Calculated properties

## the bcc Mo(110) / about 10 Å of melt-quenched TaN / bcc Mo(110) junction, the lowest in energy of 3 small samples, listed from the bottom up, close-packed rows parallel
r2SCAN results
remark: a learned potential made the glass
net Bader charge per area of the lower Mo: 1.5 e/nm²
net Bader charge per area of the TaN: -4.5 e/nm²
net Bader charge per area of the upper Mo: 2.9 e/nm²

## the bcc Mo(110) / bcc W(110) junction, the lowest in energy of 3 small samples, listed from the bottom up, strained by up to 0.3%, close-packed rows parallel, with about 25% of the atoms exchanged at random between the two interfacial planes
r2SCAN results
remark: the mixing is imposed, and needn't be stable
net Bader charge per area of the lower Mo: 1.0 e/nm²
net Bader charge per area of the upper W: -1.0 e/nm²

## the bcc Mo(110) / 4 atomic planes of hcp Ru(0001) / bcc Mo(110) junction, listed from the bottom up, matched at 14:15:14 surface cells, strained by up to 1.8%, each crystal's close-packed rows turned from the last one's by 11° then 11°
r2SCAN results
remark: an idealized interface
net Bader charge per area of the lower Mo: 3.2 e/nm²
net Bader charge per area of the Ru: -6.3 e/nm²
net Bader charge per area of the upper Mo: 3.2 e/nm²